Task: estimate the PET-OMAD-S (machine-learned potential) result for the (010) surface plane of KCNSe (Pbcm, No. 57) (thickness t = 6.7 Å).
Answer: surface energy 0.15 J/m²

Q: What does MACE-MPA-0 (machine-learned potential) give for the (010) surface plane of NiAgSe3 (C2/m, No. 12) (thickness t = 5.8 Å)?
A: The surface energy is 0.50 J/m².

Task: estimate the WC result for the (100) surface plane of PuCu2Si2 (I4/mmm, No. 139) (thickness t = 7.9 Å) (remark: not the ground state; doubtful: it includes the strain energy of another functional's geometry).
Answer: surface energy 1.81 J/m²

Q: What does EAM (force field) give for the (10-11) surface plane of Ti2Ta (P6/mmm, No. 191) (thickness t = 9.1 Å) (remark: doubtful: the cells may differ in a second way, such as a distortion that only some of them made, so their differences needn't come from the stated change)?
A: The surface energy is 1.39 J/m².

Task: estimate the MACE-MPA-0 (machine-learned potential) result for the (11-20) surface of Pb3SnO6 (R-3) (5.9 Å film).
Answer: surface energy 0.42 J/m²

Q: What does r2SCAN+rVV10 give for the (100) surface plane of Yb3Co (Pnma, No. 62) (thickness t = 14.3 Å) (remark: doubtful: it includes the strain energy of another functional's geometry)?
A: The surface energy is 1.22 J/m².

Q: What does DFT (PBEsol) give for the (010) surface plane of TiNi2CuAl2 (Amm2, No. 38) (thickness t = 6.3 Å)?
A: The surface energy is 1.69 J/m².

Task: estimate the r2SCAN meta-GGA result for the (11-20) surface plane of Nb3WC4 (R-3m, No. 166) (thickness t = 4.7 Å).
Answer: surface energy 3.10 J/m²

Task: estimate the r2SCAN+rVV10 result for the (110) surface plane of MgVRu2 (P4/mmm, No. 123) (thickness t = 6.3 Å) (remark: doubtful: it includes the strain energy of another functional's geometry).
Answer: surface energy 2.68 J/m²

Task: estimate the vdW-DF-cx result for the (110) surface plane of ScNiSn (F-43m, No. 216) (thickness t = 6.5 Å) (remark: doubtful: it includes the strain energy of another functional's geometry).
Answer: surface energy 1.59 J/m²

Task: estimate the HISS result for the (10-10) surface plane of Ba2Mg6Sn3 (P-62m, No. 189) (thickness t = 15.1 Å) (remark: doubtful: it includes the strain energy of another functional's geometry).
Answer: surface energy 0.58 J/m²

Task: estimate the DFT-LDA result for the (001) surface plane of NiTi (P2_1/m, No. 11) (thickness t = 18.6 Å) (remark: doubtful: it includes the strain energy of another functional's geometry).
Answer: surface energy 2.03 J/m²